{"compound": "ZrMn2", "space_group": "P6_3/mmc, no. 194", "method": "r²SCAN", "lowest formation energy of an A_B + B_A antisite defect pair [eV]": 1.65}
{"compound": "ordered In0.75Al0.25P", "space_group": "I-42m, no. 121", "method": "r²SCAN", "net magnetic moment μ [μB per atom]": 0.00}
{"compound": "Ba4CaCu2O6(CO3)", "space_group": "Amm2, no. 38", "method": "r²SCAN+U+rVV10", "net magnetic moment μ [μB per atom]": 0.00}
{"compound": "AgIn3As2Se2", "space_group": "P-4m2, no. 115", "system": "(001) surface plane", "method": "HSE06, as a correction to r²SCAN+rVV10", "IP (HSE06) [eV]": 5.49, "hybrid-functional (HSE06) electron affinity at the most stable facet [eV]": 4.88}
{"compound": "InAs2Se6", "space_group": "C2/c, no. 15", "method": "r²SCAN", "formation energy per atom [eV atom⁻¹]": -0.18}
{"compound": "Mn5GeSi2", "space_group": "Amm2, no. 38", "method": "r²SCAN+rVV10", "net magnetic moment μ [μB per atom]": 1.78}
{"compound": "melonite (nickel ditelluride)", "system": "orbitals: Ni Te", "method": "r²SCAN+rVV10", "IP of the freestanding monolayer [eV]": 4.60, "vacuum potential step across an isolated monolayer [eV]": 0.00, "calculated E_g(monolayer) − E_g(bulk) [eV]": 0.00, "areal magnetization of an isolated monolayer [μB per nm²]": 0, "E_exfol [meV Å⁻²]": 36.0}
{"compound": "Tl2SiSe3", "space_group": "P-1", "method": "r²SCAN+rVV10", "mass density [g/cm3]": 6.51, "energy relative to competing phases [meV atom⁻¹]": -7, "energy of cohesion [eV atom⁻¹]": 3.48, "observed": "density 6.49 g/cm³ (triclinic, X-ray density)"}
{"compound": "indium monoiodide", "space_group": "Cmcm, no. 63", "method": "optB86b-vdW", "net magnetic moment μ [μB per atom]": 0.00}
{"compound": "C15 MgCu2", "method": "r²SCAN", "average vacancy-set energy [eV]": 1.23}
{"compound": "foordite tin niobate", "method": "r²SCAN+rVV10", "formation energy per atom [eV atom⁻¹]": -2.64}
{"compound": "FeSb2Se4", "space_group": "C2/m", "method": "r²SCAN+rVV10", "maximum on-site magnetic moment [Bohr magnetons]": 3.38, "spontaneous magnetization [T]": 0.00, "E(lowest non-FM order) − E(FM) [meV per magnetic atom]": -31}
{"compound": "Ba15WP48", "space_group": "P1, no. 1", "method": "r²SCAN+rVV10", "modulus of rigidity (G) [GPa]": 25, "E-modulus [GPa]": 62}
{"compound": "LaPdIn2", "space_group": "Cmcm", "system": "(170) surface", "method": "DFT-LDA", "surface energy per unit area [J/m²]": 1.07}
{"compound": "Y2IrAl8", "space_group": "P4/mmm", "method": "r²SCAN", "average volume per atom [A^3/atom]": 18.5}
{"compound": "LaBiO3", "space_group": "R3c, no. 161", "method": "r²SCAN, at 0 K, by one route", "spontaneous polarization [μC/cm2]": 20.8}
{"compound": "In24GaAl7N32", "space_group": "P1, no. 1", "system": "(1-10) surface plane", "method": "r²SCAN", "surface energy per unit area [J/m²]": 1.54}
{"compound": "SbSiTe3", "space_group": "R-3, no. 148", "method": "r²SCAN", "compression modulus [GPa]": 17}
{"compound": "Y2Co2Si2C", "space_group": "C2/m", "system": "(001) surface", "method": "RPBE", "DFT (RPBE) adsorption energy for Cl* [eV]": -2.28}
{"compound": "Sr16Al24PO48Se3", "space_group": "F-43m, no. 216", "method": "r²SCAN", "formation energy per atom [eV atom⁻¹]": -3.20}
{"compound": "EuOs2P2", "space_group": "I4/mmm, no. 139", "method": "r²SCAN", "Wulff shape elongation": 1, "flatness of the minimum-surface-energy crystal shape": 1.87, "fraction of the Wulff shape covered by the predominant {hkl} family [%]": 22, "⟨γ⟩_Wulff [J/m²]": 1.39, "E_form (5 nm NP) [eV atom⁻¹]": -0.585, "Wadell sphericity of the Wulff polyhedron": 0.90}
{"compound": "Mg6Ni", "space_group": "P-1, no. 2", "method": "r²SCAN", "net magnetic moment μ [μB per atom]": 0.00}
{"compound": "pyrochlore-type scandium pyrosilicate", "method": "DD-RSH-CAM", "calculated electronic band gap [eV]": 7.25}
{"compound": "SrPt5Si2", "space_group": "Immm, no. 71", "system": "(121) surface plane", "method": "r²SCAN", "work function φ [eV]": 4.35}